Simulation summary

WTi2NbS8 [P-6m2] by PBE+D3(BJ) => formation energy -1.2 eV atom⁻¹